Simulation summary

Formula  Space group  Case  Method  Remark  Result
gas-phase dissociative electron attachment e⁻ + AlMe2 → AlMe + CH3⁻  -  -  r2SCAN-D4//ωB97X-D3(BJ)  not checked against measurements  0 K thermochemical limit for the reaction 2.13 eV
the reaction Ta(CH3O)5(g) + Si2Cl6(g) → TaSi2(s) + 5 CO(g) + 9/2 H2(g) + 6 HCl(g)  -  -  rev-vdW-DF2  this method missed its lab check, putting depositions too far uphill  electronic contribution to the reaction energy 14.70 eV; Gibbs free energy of reaction at 200 °C and 1 bar partial pressure of each gas 4.25 eV; Gibbs free energy of reaction at 300 °C and 1 bar partial pressure of each gas 2.46 eV; Gibbs free energy of reaction at 400 °C and 1 bar partial pressure of each gas 0.67 eV
Eu-substituted polar orthorhombic HfO₂ with Eu on 6.25% of cation sites and 1.56% of the O sites vacant to compensate it  -  cell and ions relaxed to zero stress, single Hf₃₀Eu₂O₆₃ SQS cell, single-domain state, 1 along the long axis, 3 along P measured from the fluorite phase  r2SCAN+rVV10  not checked against measurements  second-order elastic constant C11 382 GPa; second-order elastic constant C22 390 GPa; second-order elastic constant C33 384 GPa; second-order elastic constant C23 128 GPa; second-order elastic constant C13 116 GPa; second-order elastic constant C12 150 GPa
clean GaN(10-10)  -  reaction Ga(CH3)3(g) → Ga(CH3)2* + CH3* (dissociative adsorption; Ga(CH3)2 goes to the N atom and CH3 to the Al atom) at two bonded surface atoms (bare Al and bare N), 1.32 nm² cell  HSE06-D3(BJ)//r2SCAN+rVV10  not checked against measurements  product energy referenced to the separated reactants -2.69 eV
Cl-terminated Si(100)-(2×1) (one Cl per dimer atom)  -  C atom (bonded to 3 H and C) of intact adsorbed BuNH2, surface concentration Γ = 0.85 nm⁻²  r2SCAN+rVV10  -  d(C–H) 1.09 Å; bond distance R(C–C) 1.52 Å; vertical distance above the highest heavy atom of the adsorbate-free surface 3.2 Å
monoclinic hafnium oxide  -  chromium replacing hafnium (Cr(Hf)), charge +1, spin 1/2, about C1 symmetry, nucleus: O with 1 Cr at 2.08 Å and 3 Hf at 2.17 to 2.44 Å, 2.08 Å from the atom with the most spin  PBEsol on HSE06 geometries  -  isotropic part of the ¹⁷O hyperfine tensor 1.80 MHz; ¹⁷O dipolar hyperfine coupling T (A∥ = a_iso + 2T) 3.85 MHz; ¹⁷O C_Q -3.07 MHz; atomic spin population (Voronoi partitioning) 0.005 electrons
wurtzite Al₀.₇₅Sc₀.₂₅N with titanium substituted on 12.5% of cation sites and a compensating cation-vacancy concentration of 4.17% of cation sites  -  fully relaxed, single Al₂₈Sc₁₂Ti₆N₄₈ SQS  PBEsol  -  static dielectric tensor component ε_11 = ε_22 at constant strain (3 ∥ c) 11.17; κ_33 (static, fixed strain) 23.26
a-InGaZnO₄ obtained at a quenching rate of 3 K ps⁻¹  -  In atom (neighbours O at 2.06, 2.07, 2.17, 2.21 and 2.49 Å; nearest metal Zn at 3.09 Å; 2.6 Å from the defect) at an O vacancy (charge +1; the missing O was bonded to 2 In, 1 Ga and 1 Zn; nearest metals Ga at 1.5 Å, Zn at 2.0 Å, In at 2.1 Å, In at 2.6 Å and Zn at 3.3 Å)  LAK on r2SCAN geometries  a learned potential made the glass; this form is never the stable one in HSE06  s-orbital spin population in the atom's PAW sphere 0.001 electrons; p-orbital spin population in the atom's PAW sphere -0.001 electrons; n_d↑ − n_d↓ in the atom's PAW sphere 0.001 electrons
short-circuited SrRuO₃/BaTiO₃/SrRuO₃ (001) capacitor with a tetragonal P4mm film and SrO-terminated electrodes  -  abrupt interfaces, cubic-phase perovskite SrRuO₃ strained to match a single-domain, TiO₂-terminated film of 25 cation planes  RPBE on r2SCAN+rVV10 geometries  the same calculation in r2SCAN+rVV10 missed its lab check; a band edge is near the Fermi level in r2SCAN+rVV10, so carriers may spill into the film; includes any change in the interface's bonding  Φ_n(P away from electrode) − Φ_n(P toward electrode) 0.84 eV
Mo(s) formation from MoO₂F₂(g) and 3 CH₃CH(CH₃)OH(g) with 3 CH₃C(CH₃)O(g), 2 H₂O(g) and 2 HF(g) as by-products  -  -  rev-vdW-DF2  this method missed its lab check, putting depositions too far uphill  electronic contribution to the reaction energy 2.63 eV; Gibbs free energy of reaction at 200 °C and 1 bar partial pressure of each gas 0.14 eV; Gibbs free energy of reaction at 300 °C and 1 bar partial pressure of each gas -0.33 eV; Gibbs free energy of reaction at 400 °C and 1 bar partial pressure of each gas -0.80 eV
tetragonal Al₃Ta (tantalum trialuminide)  No. 139  Al randomly substituted for Ta, D0₂₂-type, defect concentration 25% on the tantalum sublattice, 6.2 per 100 sites overall  PBEsol  -  root-mean-square displacement of atoms from their ideal lattice positions 0.07 Å; largest principal strain against the perfect crystal at equal volume (in any cell, uncertain by up to 2 points) 1.9 %
Tb-substituted polar orthorhombic HfO₂ with Tb on 12.5% of cation sites and 3.12% of the O sites vacant to compensate it  -  cell and ions relaxed to zero stress, single Hf₂₈Tb₄O₆₂ SQS cell, single-domain state, 1 along the long axis, 3 along P measured from the fluorite phase  PBEsol  not checked against measurements  second-order elastic constant C44 74 GPa; second-order elastic constant C55 54 GPa; second-order elastic constant C66 100 GPa